Simulation summary

When Rh4NiCa2Sb3 (space group P-4m2, tetragonal) is calculated with r²SCAN, the mean Bader charge (Ca) is 1.44 e, the mean Bader charge (Ni) is 0.01 e, the mean Bader charge (Rh) is -0.78 e and the mean Bader charge (Sb) is 0.08 e.

When Ga4Cu3RhSr2 (space group P-4m2, tetragonal) is calculated with r²SCAN, the mean Bader charge (Sr) is 1.37 e, the mean Bader charge (Rh) is -0.86 e, the mean Bader charge (Cu) is -0.49 e and the mean Bader charge (Ga) is -0.11 e.

When Pd3La3Ge8 (space group C2/m, monoclinic) is calculated with r²SCAN, the mean Bader charge (La) is 1.54 e, the mean Bader charge (Pd) is -0.69 e and the mean Bader charge (Ge) is -0.32 e.

We ran r²SCAN on CrMoV2 (space group P4/mmm, tetragonal) and found that its mean Bader charge (V) is 0.54 e, its mean Bader charge (Mo) is -0.73 e and its mean Bader charge (Cr) is -0.36 e.

We ran r2SCAN+U+rVV10 on Cs2RbCoCl6 (space group Fm-3m) and found that its mean Bader charge (Cs) is 0.88 e, its mean Bader charge (Rb) is 0.85 e, its mean Bader charge (Co) is 1.23 e and its mean Bader charge (Cl) is -0.64 e.

When PtRh9Cr2 (space group P-1, triclinic) is calculated with r²SCAN, the mean Bader charge (Cr) is 0.99 e, the mean Bader charge (Rh) is -0.16 e and the mean Bader charge (Pt) is -0.51 e.

We ran r²SCAN on Sc3RhGa12 (space group P4/mmm) and found that its mean Bader charge (Sc) is 1.41 e, its mean Bader charge (Rh) is -0.74 e and its mean Bader charge (Ga) is -0.29 e.

We ran r²SCAN on Zr2P3S (space group P4mm) and found that its mean Bader charge (Zr) is 1.89 e, its mean Bader charge (P) is -0.87 e and its mean Bader charge (S) is -1.17 e.

We ran r²SCAN on Sc2CoAs (space group Amm2) and found that its mean Bader charge (Sc) is 1.51 e, its mean Bader charge (Co) is -1.34 e and its mean Bader charge (As) is -1.68 e.

We ran r2SCAN+rVV10 on CsRbSiTe2S (space group C2/m) and found that its mean Bader charge (Cs) is 0.78 e, its mean Bader charge (Rb) is 0.81 e, its mean Bader charge (Si) is 1.70 e, its mean Bader charge (Te) is -0.94 e and its mean Bader charge (S) is -1.42 e.

We ran r2SCAN+rVV10 on UAgSr2S5 (space group Cmc21, orthorhombic) and found that its mean Bader charge (Ag) is 0.35 e, its mean Bader charge (Sr) is 1.55 e, its mean Bader charge (U) is 2.13 e and its mean Bader charge (S) is -1.12 e.

When Zn2Pd2Mg (space group C2/m, monoclinic) is calculated with r²SCAN, the mean Bader charge (Mg) is 1.59 e, the mean Bader charge (Pd) is -0.94 e and the mean Bader charge (Zn) is 0.14 e.

When ZnCuPtNb (space group F-43m, cubic) is calculated with r²SCAN, the mean Bader charge (Nb) is 1.38 e, the mean Bader charge (Pt) is -1.46 e, the mean Bader charge (Cu) is -0.21 e and the mean Bader charge (Zn) is 0.30 e.

We ran r2SCAN+U on CoCu2YBa2O7 (space group Pmmm, orthorhombic) and found that its mean Bader charge (Ba) is 1.56 e, its mean Bader charge (Y) is 2.24 e, its mean Bader charge (Cu) is 1.10 e, its mean Bader charge (Co) is 1.33 e and its mean Bader charge (O) is -1.27 e.

We ran r²SCAN on AgTi2HfN (space group P4/mmm, tetragonal) and found that its mean Bader charge (Hf) is 1.53 e, its mean Bader charge (Ti) is 1.25 e, its mean Bader charge (Ag) is -1.94 e and its mean Bader charge (N) is -2.10 e.

When CuPtIrHf (space group Pmmm, orthorhombic) is calculated with r²SCAN, the mean Bader charge (Hf) is 1.88 e, the mean Bader charge (Ir) is -0.97 e, the mean Bader charge (Pt) is -1.01 e and the mean Bader charge (Cu) is 0.10 e.